First-principles data

[r2SCAN with HSE06 band edges] MgTeO4 (P2/c), Mg vacancy (remark: further charges may be stable): zero-phonon transition energy for electron capture by the q = -1 defect = 1.60 eV, relaxation energy for electron capture in charge state -1 = 1.17 eV, average phonon energy for electron capture in charge state -1 = 62 meV, Huang–Rhys factor S (lower bound, electron capture, q = -1) = 18.9, classical barrier for electron capture by multiphonon emission at a center of charge -1 = 0.04 eV
[r²SCAN] CaAg (Cmcm, orthorhombic), (001) slab, CaAg-terminated, with CaAg beneath: surface formation energy = 0.73 J m⁻²
[r2SCAN+rVV10 with HSE06 band edges] α-germanium telluride, interstitial B (remark: further charges may be stable): luminescence band width at 300 K for capture of an electron by the defect with charge 0 = 0.16 eV
[r2SCAN with HSE06 band edges] Gd2S3-type yttria, C-for-O substitution, 4c site (0.13, 0.25, 0.78), most favorable growth conditions for this defect (remark: further charges may be stable): formation energy E_f of the defect with charge -2 for a Fermi level at the top of the valence band = 9.65 eV
[r2SCAN with HSE06 band edges] Mg₂AsN₃ (Cmc2₁, orthorhombic), As-on-N antisite, Wyckoff position 8b at (0.15, 0.19, 0.41) (remark: further charges may be stable): luminescence band width at 300 K for capture of an electron by the defect with charge +1 = 0.47 eV
[HSE] C₈H₂₀Cl₄N₂Pb (P2₁/c, monoclinic), S-for-Cl substitution, 4e Wyckoff site, (x, y, z) = (0.04, 0.69, 0.22) (remark: further charges may be stable; By its imaginary polar vibration the perfect crystal would distort at 0 K, and these numbers are for the undistorted form): (+1/0) level relative to the valence band maximum = 0.93 eV, (+1/0) level's depth below the conduction band minimum = 2.96 eV, (0/−1) level relative to the valence band maximum = 1.02 eV, (0/−1) level's depth below the conduction band minimum = 2.88 eV
[r2SCAN with HSE06 band edges] ordered inverse spinel zinc orthostannate (P4₁22, tetragonal), Sn monovacancy, at the defect's most favorable μ limit (remark: further charges may be stable): formation energy for EF in the middle of the band gap = 6.27 eV
[r2SCAN with HSE06 band edges] K2Ca6Si4O15 (P2/c), Li on Ca's site, site 2e at 0 0.7 0.25 (remark: further charges may be stable): zero-phonon transition energy for electron capture by the q = 0 defect = 5.19 eV, relaxation energy for electron capture in charge state 0 = 1.23 eV, average phonon energy for electron capture in charge state 0 = 70 meV, Huang–Rhys factor S (lower bound, electron capture, q = 0) = 17.6, classical barrier for electron capture by multiphonon emission at a center of charge 0 = 3.20 eV, luminescence band maximum for radiative capture of an electron by the defect with charge 0 = 3.96 eV
[HSE] ordered Cs₀.₄Rb₀.₆Br (C2/m, monoclinic), O-for-Br substitution, 4i Wyckoff site with reduced coordinates (0.21, 0, 0.3): (+1/0) level relative to the valence band maximum = 1.59 eV, (+1/0) level's depth below the conduction band minimum = 3.60 eV, (0/−1) level relative to the valence band maximum = 3.48 eV, (0/−1) level's depth below the conduction band minimum = 1.72 eV
[r2SCAN with HSE06 band edges] Cu₂HgSnSeS₃ (Cm, monoclinic), N-for-S substitution, 2a site at x = 0.89, y = 0, z = 0.77, growth conditions giving the lowest defect formation energy: formation energy E_f of the defect with charge 0 for a Fermi level at the top of the valence band = 3.43 eV, formation energy E_f of the defect with charge -1 for a Fermi level at the top of the valence band = 3.48 eV
[r²SCAN] beta-silicon nitride, P-for-Si substitution neighboring a B-for-Si substitution: binding energy Eb (isolated defects minus complex) for (B_Si–P_Si)⁺¹ formed from B_Si⁰ + P_Si⁺¹ = 0.23 eV, binding energy Eb (isolated defects minus complex) for (B_Si–P_Si)⁰ formed from B_Si⁻¹ + P_Si⁺¹ = 0.71 eV, binding energy Eb (isolated defects minus complex) for (B_Si–P_Si)⁻² formed from B_Si⁻¹ + P_Si⁻¹ = -0.10 eV
[r²SCAN] CuCr₂O₆ (P1̄, triclinic), (011̄) slab, O-terminated, with Cr beneath: surface formation energy = 0.35 J m⁻²
[r2SCAN with HSE06 band edges] cerussite (PbCO3) (Pnma), O vacancy, site 8d at 0.09 0.04 0.82 (remark: further charges may be stable): zero-phonon line (ZPL) for hole capture at q = 0 = 2.42 eV, reorganization energy for hole capture by the q = 0 defect = 1.46 eV, mean energy of the phonons coupled to hole capture by a centre of charge 0 = 79 meV, classical activation barrier to radiationless hole capture at a centre of charge 0 = 0.16 eV, luminescence band maximum for radiative capture of a hole by the defect with charge 0 = 0.96 eV, PL FWHM (300 K, hole capture, initial charge 0) = 0.84 eV
[r2SCAN+rVV10 with HSE06 band edges] Ba₂ZnBi₂ (Ibam, orthorhombic), vanadium-for-Zn substitution: no. of unpaired e⁻ (charge +1) = 2, no. of unpaired e⁻ (charge 0) = 3
[r²SCAN] ZrRh (Pnma, orthorhombic), Mn at infinite dilution (remark: it replaces Rh; with a chemical potential of -1.72 eV for the replaced atom): enthalpy of solution from the pure element = 0.42 eV
[r2SCAN+rVV10 with HSE06 band edges] In2TeSe2 (I41md), Se on Te's site: (+1/0) level relative to the valence band maximum = 0.06 eV, (+1/0) level's depth below the conduction band minimum = 2.14 eV
[r2SCAN+U] MnSiF6 (R-3), (10-14) surface, ending in F over F and MnSiF2: on-site magnetic moment μ of the outermost Mn atoms = 4.11 Bohr magnetons
[r²SCAN] ordered Zr₀.₅Ti₀.₅N (P4/mmm, tetragonal), neutral N monovacancy, Wyckoff position 1b (0, 0, 0.5), in the N-rich limit: formation energy without structural relaxation = 3.25 eV, Δμ_tot = 0.0 Bohr magnetons
[r²SCAN] Ba₂TaN₃ (C2/c, monoclinic), (001) slab, N-terminated, with Ba beneath, from the bulk band edges: E_vac − E_CBM = 1.58 eV
[HSE] Ba₂ScGaO₅ (Imma, orthorhombic), (121) slab, Sc₂O₃-terminated, with O beneath, from the bulk band edges: E_vac − E_CBM = 1.48 eV
[r2SCAN+rVV10 with HSE06 band edges] CaAcAgTe₃ (P2₁/m, monoclinic), N-for-Te substitution, 2e Wyckoff site, (x, y, z) = (0.57, 0.25, 0.34): (+1/−1) level relative to the valence band maximum = 0.24 eV, (+1/−1) level's depth below the conduction band minimum = 1.24 eV
[HSE] Ga₇BN₈ (Cm, monoclinic), Tm-for-Ga substitution, Wyckoff position 4b at (0.34, 0.24, 0.17) (remark: further charges may be stable; 4f levels left out): (+2/0) level relative to the valence band maximum = 0.38 eV, (+2/0) level's depth below the conduction band minimum = 3.05 eV
[r²SCAN] PrZn3P3 (P63/mmc), neutral Zn vacancy, site 4f at 1/3 2/3 0.63, Zn-rich: formation energy without structural relaxation = 1.94 eV, change in the non-4f part of the net moment = 0.0 Bohr magnetons
[r²SCAN] Y₅Pt₂Sb (I4/mcm, tetragonal), (101) slab, Y-terminated, with Pt beneath: work function Φ = 2.88 eV
[r²SCAN] rock-salt thulium arsenide, (110) slab, terminated by a half layer of TmAs, with TmAs beneath: work function Φ = 4.12 eV
[r²SCAN] Mg₃SbN (Pm3̄m, cubic), (210) slab, terminated by a half layer of MgSb, with Mg₂N beneath: surface formation energy = 1.13 J m⁻²
[r2SCAN+rVV10] CdSnAs2 (P-4m2), (100) surface, ending in SnAs over CdAs and, on the other side, ending in CdAs over SnAs: avg. surface energy γs = 0.75 J m⁻², tensile surface stress averaged over both faces and all in-plane directions = 0.7 N/m
[r²SCAN] Na₃SbO₃ (I4̄3m, cubic), (100) slab, Na-terminated, with 2 Na beneath, from the bulk band edges: E_vac − E_CBM = 0.84 eV
[r2SCAN+rVV10 with HSE06 band edges] β-germanium diselenide (P2₁/c, monoclinic), Ge monovacancy, 4e Wyckoff site, (x, y, z) = (0.17, 0.15, 0.28) (remark: further charges may be stable): (+2/+1) level relative to the valence band maximum = 0.10 eV, (+2/+1) level's depth below the conduction band minimum = 2.33 eV, (+1/0) level relative to the valence band maximum = 0.17 eV, (+1/0) level's depth below the conduction band minimum = 2.27 eV, (0/−2) level relative to the valence band maximum = 1.92 eV, (0/−2) level's depth below the conduction band minimum = 0.52 eV
[r²SCAN] MgHf2O5 (Cmcm), (100) surface, ending in MgHf2O5 over MgHf2O5: surface formation energy = 1.14 J m⁻²
[r²SCAN] Cu2HgSiTeS3 (Cm), (11-1) surface, ending in half a plane of Hg over S: avg. surface energy γs = 0.39 J m⁻², tensile surface stress averaged over both faces and all in-plane directions = 0.0 N/m
[r²SCAN] MoSi2-type Au₂Al (I4/mmm, tetragonal), (101) slab, terminated by a half layer of Al, with Au beneath: surface formation energy = 1.08 J m⁻²